Computed values

[LDA] platinum telluride (PtTe5) (No. 2): electronic density of states near the Fermi level (within about 0.4 eV) = 0.410 states/eV per atom
[HSE12s] CrMoSi4C6 (P3m1): electronic density of states near the Fermi level (within about 0.4 eV) = 0.140 states/eV per atom, spin polarization ratio near the Fermi energy = 25.03 %, maximum local spin moment = 2.302 μB
[r²SCAN] intermetallic Nb3Au (No. 223): electronic density of states near the Fermi level (within about 0.4 eV) = 1.140 states/eV per atom
[optB86b-vdW] intermetallic Ta4NiIr7 (No. 12), (001) in-plane biaxial strain of +2%, no out-of-plane cell relaxation: electronic density of states near the Fermi level (within about 0.4 eV) = 0.617 states/eV per atom
[GGA-PBEsol] intermetallic Ti6Nb4CoPd (No. 139): electronic density of states near the Fermi level (within about 0.4 eV) = 1.258 states/eV per atom, maximum zone-centre vibrational frequency of the computational cell = 271.6 1/cm, ΔE_mix vs. P4/mmm Ti3Nb2Pd and P4/mmm Ti3Nb2Co = 17.12 meV per atom
[optB88-vdW] barium zinc silver germanide (Ba4Zn3AgGe4) (No. 121): electronic density of states near the Fermi level (within about 0.4 eV) = 0.358 states/eV per atom
[r²SCAN] intermetallic Sr8Co3Ru (No. 221): electronic density of states near the Fermi level (within about 0.4 eV) = 0.987 states/eV per atom, spin polarization ratio near the Fermi energy = -44.40 %, maximum local spin moment = 2.018 μB
[GGA-PBEsol] In2Ga2PSbN2 (Pm): electronic density of states near the Fermi level (within about 0.4 eV) = 0.156 states/eV per atom, VRH shear modulus G = 33.18 GPa, VRH Young's modulus = 87.81 GPa, maximum zone-centre vibrational frequency of the computational cell = 526.7 1/cm, Poisson's ratio (Hill) = 0.323, vL (polycrystal) = 4.592 km/s